Computed values

Q: What does harmonic transition-state theory on rev-vdW-DF2 give for the reaction RuCp2* + O* → Ru(Cp)* + cyclo[CH(O)CHCHCHCH]* on Ru(10-15) (remark: this method missed its lab check on barriers; an adsorbate's ring lies on the surface, and has nearly left its metal; only an estimate, as no saddle converged)?
A: The log10 of the backward rate constant in s⁻¹ (300 °C, per site at unit coverages) is -7.9.

Task: estimate the rev-vdW-DF2 result for the reaction SiH₃Cl* → SiH₂Cl* + H* on Si-terminated CoSi₂(111) precovered with 3.4 acac per nm² (1.49 nm² cell, acac: acetylacetonate) (remark: this method missed its lab check on clean surfaces' barriers; the layer has a lower arrangement that the search missed; a lower path, on which other bonds change too, may exist; a lower path may have been missed; DFT didn't follow the whole path).
Answer: activation barrier from the adsorbed reactant 1.20 eV and energy of the transition state relative to the gas-phase reactant 0.97 eV